DFT results

orthorhombic cadmium mercury telluride Cd2HgTe3 in Cmc21, (110) surface, 13.8 Å thick film / LDA / E_vac − E_VBM: 5.39 eV
monoclinic Hf3TiS4Se4 in Cm, 2D form, 2-layer / r2SCAN+rVV10 / E_vac − E_VBM: 6.02 eV
orthorhombic beryllium cadmium selenide Be2CdSe3 in Fdd2, (010) surface, 17.4 Å thick film / HSE / E_vac − E_VBM: 6.23 eV
monoclinic LiMgCl2Br in P21/m, (010) surface, 7.5 Å thick film / WC / E_vac − E_VBM: 7.57 eV
tetragonal rubidium copper trichloride (RbCuCl3) in I4/mmm, (100) surface, 10.2 Å thick film / r²SCAN (remark: doubtful: the k-mesh, or the interpolation on it, may be too coarse) / E_vac − E_VBM: 6.36 eV
In3AlP4 in R-3m, (11-20) surface, 3.8 Å film / r²SCAN / E_vac − E_VBM: 4.77 eV
In3Ga2As2Sb3 in R3m, (11-20) surface, 4.4 Å film / r²SCAN / E_vac − E_VBM: 5.16 eV
trigonal In2Ga4As3Sb3 in P31m, (10-10) surface, 6.4 Å thick film / r²SCAN / E_vac − E_VBM: 5.21 eV
orthorhombic cuprous oxide (Cu2O) in Cmcm, (100) surface, 3.7 Å thick film / GGA-PBEsol / E_vac − E_VBM: 5.43 eV [lab value: Cu2O (Pn-3m): ionisation energy = 5.15 eV (photoemission threshold)]
HgZnSe2 in Cm, (010) surface, 6.2 Å film / HSE / E_vac − E_VBM: 6.03 eV
tetragonal Pb5SSe2Te2 in I4mm, (110) surface, 8.8 Å thick film / r²SCAN / E_vac − E_VBM: 4.76 eV
monoclinic magnesium hafnium oxide Mg2HfO4 in C2/m, (110) surface, 12.6 Å thick film / LDA / E_vac − E_VBM: 5.90 eV
Cd4ZnSe2Te3 in R3m, (11-20) surface, 6.6 Å film / HSE / E_vac − E_VBM: 5.93 eV
orthorhombic Sn2InSbSe5 in Cmc21, 2D form, 1L nanosheet / rVV10 / E_vac − E_VBM: 5.04 eV
Li2TeCl6 in P-31m, sheet, 2 layers / r2SCAN+D3(BJ)-ATM / E_vac − E_VBM: 7.51 eV
tetragonal Al5P4Sb in I-4, (100) surface, 13.3 Å thick film / SCAN+rVV10 / E_vac − E_VBM: 5.12 eV
orthorhombic Cd4ZnSTe4 in Imm2, (100) surface, 4.4 Å thick film / r²SCAN / E_vac − E_VBM: 5.44 eV
scandium oxybromide (ScOBr), neutral vacant bromine site (Vac_{Br}) in a sheet, cell size N_atoms = 24 / HSE / E_vac − E_VBM: 4.48 eV
orthorhombic barium erbium nickel oxide BaEr2NiO5 in Immm, (100) surface, 3.7 Å thick film / GGA-PBEsol / E_vac − E_VBM: 3.56 eV
tetragonal magnesium cadmium zinc selenide Mg2CdZnSe4 in I-42m, (100) surface, 8.9 Å thick film / r²SCAN / E_vac − E_VBM: 6.13 eV
orthorhombic ZrGeSeTe3 in Cmc21, 2D form, 2-layer / LDA / E_vac − E_VBM: 4.99 eV
Ba5SnS6 in C2/m, (010) surface, 19.9 Å film / HSE / E_vac − E_VBM: 3.39 eV
AgGaOS in P21/c, (001) surface, 11.6 Å film / HISS / E_vac − E_VBM: 7.19 eV
NbS2H, Te substituting for S in a sheet, 1 in 18 / HSEsol (remark: doubtful) / E_vac − E_VBM: 7.09 eV
rhombohedral potassium bismuth telluride KBiTe2 in R-3m, (11-20) surface, 4.5 Å thick film / GGA-PBEsol / E_vac − E_VBM: 4.53 eV
monoclinic Sn3S3Se2Te in Cm, 2D form, 1L nanosheet / LDA (remark: doubtful) / E_vac − E_VBM: 5.88 eV
rhombohedral CuP2BiSe6 in R-3, 2D form, 2-layer / HSEsol / E_vac − E_VBM: 6.04 eV
Mg2SeTe in P4/mmm, (110) surface, 17.1 Å film / GGA-PBEsol / E_vac − E_VBM: 5.14 eV
LaNbO4 in P2/c, (010) surface, 17.0 Å film / HSE / E_vac − E_VBM: 7.82 eV
orthorhombic BiAsS3 in Pnma, (001) surface, 6.5 Å thick film / r²SCAN / E_vac − E_VBM: 6.02 eV
rhombohedral barium osmium fluoride BaOsF6 in R-3, (11-20) surface, 11.2 Å thick film / r2SCAN+D3(BJ)-ATM / E_vac − E_VBM: 5.55 eV
orthorhombic scandium indium nitride Sc3InN4 in Pmmn, (010) surface, 11.3 Å thick film / TASK / E_vac − E_VBM: 3.47 eV